Calculated properties

When molybdenum substituting for vanadium in Ta2VB6 (tantalum vanadium boride) in R-3m, No. 166 (1 in every 4 substituted) is calculated with r²SCAN, the substitution energy E_sub is 1.44 eV.

We ran MACE-MPA-0 (machine-learned potential) on oxygen substituting for nitrogen (site 1 of 3) in Al4N3P in Pm, No. 6 (at a (001) biaxial strain of +1.5% (ordered structure's axes), site fraction 1/12) and found that its substitution energy E_sub is -1.87 eV.

When zinc substituting for aluminum in AlB2P3 in P3m1, No. 156 (1 in every 4 substituted) is calculated with PBE+D3 (remark: doubtful: it includes the strain energy of another functional's geometry), the substitution energy E_sub is 0.39 eV.

We ran PBEsol on boron substituting for germanium (next to 1 Ge and 3 Si) in ordered Ge0.75Si0.25 in P63mc, No. 186 (-1.6% biaxial strain in the (0001) plane, 1/24 doping) and found that its substitution energy E_sub is 0.57 eV.

When Ti substituting for Ta (next to 8 Ta) in Ta7Nb in Im-3m (1 in 28) is calculated with PBE, the substitution energy E_sub is 0.13 eV.

We ran LDA on In substituting for Mg in KMgScN2 in P-4m2 (1 in 8) (remark: doubtful: it includes the strain energy of another functional's geometry) and found that its substitution energy E_sub is 2.70 eV.

When silicon substituting for aluminum in In2AlAs2Sb in P3m1, No. 156 (1 in every 4 substituted) is calculated with SevenNet-0 (machine-learned potential), the substitution energy E_sub is 1.14 eV.

When gallium substituting for silicon (next to 2 Ge, 1 Ni and 5 Pt) in Pt3NiGeSi3 in Pm, No. 6 (1 in every 12 substituted) is calculated with r²SCAN (remark: doubtful: it includes the strain energy of another functional's geometry), the substitution energy E_sub is -0.41 eV.

We ran LAK on ruthenium substituting for cobalt in CoNiSi4 (cobalt nickel silicide) in Pmmn, No. 59 (1 in every 4 substituted) (remark: doubtful: it includes the strain energy of another functional's geometry) and found that its substitution energy E_sub is 0.15 eV.

We ran LDA on sulfur substituting for arsenic (site 3 of 7) in In3GaAl3As7 (indium gallium aluminum arsenide) in Cm, No. 8 (1 in every 21 substituted) (remark: doubtful: it includes the strain energy of another functional's geometry) and found that its substitution energy E_sub is -0.09 eV.

When titanium substituting for tin in Ba2ZrSnO6 (barium zirconium tin oxide) in Fm-3m, No. 225 (1 in every 4 substituted) is calculated with PBE, the substitution energy E_sub is -4.23 eV.

We ran PBE+D3 on tellurium substituting for selenium (site 4 of 7) in ordered AlSe0.875S0.125 in P3m1, No. 156 (1 in every 28 substituted) (remark: doubtful: it includes the strain energy of another functional's geometry) and found that its substitution energy E_sub is 0.97 eV.

When titanium substituting for aluminum in YInAlN3 (yttrium indium aluminum nitride) in P3m1, No. 156 (1 in every 9 substituted) is calculated with PET-OMat-S (machine-learned potential), the substitution energy E_sub is -1.02 eV.

We ran MACE-MPA-0+D3(BJ) (machine-learned potential) on chlorine substituting for sulfur (next to 3 Cd and 1 Zn) in ordered Cd0.5Zn0.5S0.5Se0.5 in P3m1, No. 156 (1 in every 8 substituted) and found that its substitution energy E_sub is -0.03 eV.

When gold substituting for copper in intermetallic NiCuAl3 in P-3m1, No. 164 (1 in every 6 substituted) is calculated with rev-vdW-DF2 (remark: doubtful: it includes the strain energy of another functional's geometry), the substitution energy E_sub is -0.27 eV.

We ran r²SCAN on nickel substituting for palladium (site 2 of 3) in intermetallic Y3Pd4 in R-3, No. 148 (1 in every 16 substituted) and found that its substitution energy E_sub is 1.26 eV.

We ran PBEsol on tellurium substituting for arsenic in gallium(III) arsenide (GaAs) in I-4m2, No. 119 (-3% biaxial strain in the (001) plane, 1/16 doping) (remark: doubtful) and found that its substitution energy E_sub is 1.09 eV.

We ran LDA on antimony substituting for germanium (site 5 of 5) in germanium carbide (GeC) in Cm, No. 8 (1 in every 15 substituted) (remark: doubtful: it includes the strain energy of another functional's geometry) and found that its substitution energy E_sub is 3.78 eV.

We ran PBEsol on mercury substituting for indium in α-copper indium selenide (1 in every 8 substituted) and found that its substitution energy E_sub is 0.89 eV.

When tin substituting for indium (site 2 of 5) in ordered InP0.2As0.8 in Cm, No. 8 (1 in every 15 substituted) is calculated with PBEsol+D3 (remark: doubtful: it includes the strain energy of another functional's geometry), the substitution energy E_sub is 0.62 eV.

We ran PBEsol on arsenic substituting for nitrogen in wurtzite aluminium nitride in P63mc, No. 186 (1 in every 18 substituted) (remark: doubtful) and found that its substitution energy E_sub is 5.28 eV.

When Sb substituting for Ir in IrO2 in P42/mnm (1 in 8) is calculated with PBE (remark: doubtful: it includes the strain energy of another functional's geometry), the substitution energy E_sub is 0.28 eV.

We ran PET-OMAD-S (machine-learned potential) on lanthanum substituting for barium in ordered Ba0.5Sr0.5Si2 in P2/m, No. 10 (1 in every 4 substituted) and found that its substitution energy E_sub is -0.34 eV.

When tantalum substituting for niobium in niobium(II) oxide (NbO) in Pm-3m, No. 221 (1 in every 12 substituted) is calculated with PBE (remark: doubtful: it includes the strain energy of another functional's geometry), the substitution energy E_sub is 0.11 eV.